Formula & Symmetry & Functional & Result \\
\hline
KTlBr$_{4}$ & Pnna & r2SCAN+rVV10 & band centre from the valence band top (filled shells, Br 4p) -1.03 eV \\
Tl$_{3}$FeCl$_{6}$ & Cmc2$_{1}$ & r2SCAN+U+rVV10 & band centre from the valence band top (filled shells, Cl 3p) -2.20 eV \\
TlHg$_{2}$MnCl$_{8}$ & P$\bar{1}$ & r2SCAN+U+rVV10 & band centre from the valence band top (filled shells, Mn 3d) -3.52 eV; electrons per atom (filled shells, Cl 3p) 5.5; band centre from the valence band top (filled shells, Cl 3p) -1.85 eV \\
AuPaCl$_{6}$ & P$\bar{1}$ & r2SCAN+rVV10 & band centre from the valence band top (filled shells, Cl 3p) -2.20 eV \\